Q: What does r²SCAN+rVV10 give for the reaction Si-O + H2S → Si-SH + H-O of one molecule with one Si-O bond in OSG (SiCOH) with a Si-CH$_2$-Si to Si-O-Si ratio of 1:3 (Si$_{32}$C$_{16}$O$_{48}$H$_{32}$ cell) (in the TS for cleavage of one 1.64 Å bond selected for a low saddle-point energy, between the attacked Si (bonded to 3 O, 1 C) and the leaving O (bonded to 2 Si, bond angle 135°)) (remark: the glass is a bond-switching model)?
A: The d(Si–O) between the attacked and leaving atoms is 1.97 Å, the separation between the Si under attack and the incoming molecule's S is 2.46 Å, the separation of the migrating hydrogen from the molecule-derived sulfur is 2.00 Å and the leaving O–transferred H separation is 1.01 Å.

Task: estimate the r²SCAN+rVV10 result for the reaction Si-O + HBr → Si-Br + H-O of one molecule with one Si-O bond in non-crystalline Si$_4$O$_5$N$_2$ (before reaction, with the molecule sitting by one 1.64 Å bond taken as typical, where the attacked silicon bonds to 3 O and 1 N and the departing oxygen bridges 2 Si at 117°) (remark: a learned potential made the glass).
Answer: d(Si–O) between the attacked and leaving atoms 1.64 Å, separation between the Si under attack and the incoming molecule's Br 5.00 Å, separation of the migrating hydrogen from the molecule-derived bromine 1.43 Å and leaving O–transferred H separation 2.52 Å

Q: What does r²SCAN+rVV10 give for the reaction Si-O + CH3OH → Si-OCH3 + H-O of one molecule with one Si-O bond in amorphous SiOCN containing 11 atomic percent hydrogen (modeled as Si$_{40}$O$_{40}$N$_{18}$C$_{10}$H$_{14}$) (at one 1.68 Å bond picked for a low product, with the attacked Si bonded to 2 O, 1 N and 1 C, and the leaving O to 2 Si at an angle of 153° to the bond, with the molecule beside it, before it reacts) (remark: the glass is a bond-switching model)?
A: The d(Si–O) between the attacked and leaving atoms is 1.68 Å, the separation between the Si under attack and the incoming molecule's O is 4.21 Å, the separation of the migrating hydrogen from the molecule-derived oxygen is 0.97 Å and the leaving O–transferred H separation is 3.73 Å.

Task: estimate the r²SCAN+rVV10 result for the reaction Si-O + H2S → Si-SH + H-O of one molecule with one Si-O bond in OSG network (SiCOH) of composition Si$_{30}$C$_{10}$O$_{55}$H$_{30}$ with a third as many CH3 groups as silicon atoms (at one 1.63 Å bond picked for a low product, with the attacked Si bonded to 3 O and 1 C, and the leaving O to 2 Si at an angle of 151° to the bond, in the product) (remark: the glass is a bond-switching model).
Answer: d(Si–O) between the attacked and leaving atoms 4.00 Å, separation between the Si under attack and the incoming molecule's S 2.16 Å, separation of the migrating hydrogen from the molecule-derived sulfur 2.34 Å and leaving O–transferred H separation 0.97 Å

Q: What does r²SCAN+rVV10 give for the reaction Si-O + HCl → Si-Cl + H-O of one molecule with one Si-O bond in amorphous HfSiO4 (at one 1.62 Å bond picked as typical, with the attacked Si bonded to 4 O, and the leaving O to 2 Si at an angle of 138° to the bond, with the molecule beside it, before it reacts) (remark: a learned potential made the glass; other bonds change too)?
A: The d(Si–O) between the attacked and leaving atoms is 1.66 Å, the separation between the Si under attack and the incoming molecule's Cl is 3.43 Å, the separation of the migrating hydrogen from the molecule-derived chlorine is 1.34 Å and the leaving O–transferred H separation is 1.53 Å.

Q: What does r²SCAN+rVV10 give for the reaction Si-O + CH3OH → Si-OCH3 + H-O of one molecule with one Si-O bond in PSG with a cation fraction P/(P + Si) of 1/9 (model Si$_{32}$P$_4$O$_{74}$) (product of attack on a representative 1.61 Å Si–O bond, attacked Si initially coordinated by 4 O, leaving O by 2 Si at 132° to that bond) (remark: the glass is a bond-switching model)?
A: The d(Si–O) between the attacked and leaving atoms is 2.99 Å, the separation between the Si under attack and the incoming molecule's O is 1.62 Å, the separation of the migrating hydrogen from the molecule-derived oxygen is 3.24 Å and the leaving O–transferred H separation is 0.97 Å.

Task: estimate the r²SCAN+rVV10 result for the reaction Si-O + H2 → Si-H + H-O of one molecule with one Si-O bond in non-crystalline MgSiO$_3$ (FS, typical bond of 1.73 Å, Si bonded to 4 O, leaving O to 2 Si and 1 Mg at 94° and 158° to it) (remark: a learned potential made the glass; other bonds change too).
Answer: d(Si–O) between the attacked and leaving atoms 3.68 Å, distance between the attacked Si and the attacking H of the molecule 1.51 Å, distance of the transferred hydrogen from the incoming molecule's attacking hydrogen 3.39 Å and leaving O–transferred H separation 0.99 Å

Task: estimate the r²SCAN+rVV10 result for the reaction Si-O + HCl → Si-Cl + H-O of one molecule with one Si-O bond in amorphous SiO$_2$ (low density) (initial state with the molecule next to one representative site: d(Si–O) = 1.63 Å, ∠Si–O–Si = 127°, attacked Si neighbors 4 O, leaving O neighbors 2 Si) (remark: the glass is a bond-switching model).
Answer: d(Si–O) between the attacked and leaving atoms 1.64 Å, separation between the Si under attack and the incoming molecule's Cl 4.27 Å, separation of the migrating hydrogen from the molecule-derived chlorine 1.29 Å and leaving O–transferred H separation 1.89 Å

Q: What does r²SCAN+rVV10 give for the reaction Si-O + HF → Si-F + H-O of one molecule with one Si-O bond in non-crystalline CaMgSi$_2$O$_6$ (1.6 Å Si–O bond, the one site taken for a low TS, attacked Si neighbours 4 O, leaving O neighbours 1 Si and 2 Ca, 94° and 134° to the bond, FS) (remark: a learned potential made the glass; other bonds change too; the attacked bond doesn't fully break)?
A: The d(Si–O) between the attacked and leaving atoms is 1.70 Å, the separation between the Si under attack and the incoming molecule's F is 1.84 Å, the separation of the migrating hydrogen from the molecule-derived fluorine is 2.07 Å and the leaving O–transferred H separation is 1.02 Å.

Q: What does r²SCAN+rVV10 give for the reaction Si-O + NH3 → Si-NH2 + H-O of one molecule with one Si-O bond in Si$_{30}$B$_8$O$_{72}$ model of borosilicate glass with four B for every 15 Si (at one 1.62 Å bond picked for a low transition state, with the attacked Si bonded to 4 O, and the leaving O to 1 B and 1 Si at an angle of 126° to the bond, with the molecule beside it, before it reacts) (remark: the glass is a bond-switching model)?
A: The d(Si–O) between the attacked and leaving atoms is 1.62 Å, the separation between the Si under attack and the incoming molecule's N is 3.84 Å, the separation of the migrating hydrogen from the molecule-derived nitrogen is 1.02 Å and the leaving O–transferred H separation is 3.90 Å.

Task: estimate the r²SCAN+rVV10 result for the reaction Si-O + H2S → Si-SH + H-O of one molecule with one Si-O bond in non-crystalline Si$_2$N$_2$O (in the reaction product, for a 1.64 Å bond chosen as representative, where the Si under attack was bound to 1 O and 3 N and the departing O to 2 Si at 133° to the bond) (remark: a learned potential made the glass; the attacked bond doesn't fully break).
Answer: d(Si–O) between the attacked and leaving atoms 1.84 Å, separation between the Si under attack and the incoming molecule's S 2.21 Å, separation of the migrating hydrogen from the molecule-derived sulfur 3.55 Å and leaving O–transferred H separation 0.98 Å